Computed values

Task: estimate the DD-PBE0 on HSE06 geometries result for Co on Ga's site in wurtzite GaN in P63mc (charge 0, spin 2, about Cs symmetry, nucleus: Ga with 4 N at 1.94 to 1.95 Å, 3.18 Å from the atom with the most spin, mean of 2 alike, the higher in isotropic coupling's size of 2 such) (remark: the isotropic part lacks core polarization).
Answer: gallium-69 contact hyperfine constant 6.81 MHz and Ga-69 dipolar hyperfine constant A_dip (A∥ = A_iso + 2A_dip) 1.47 MHz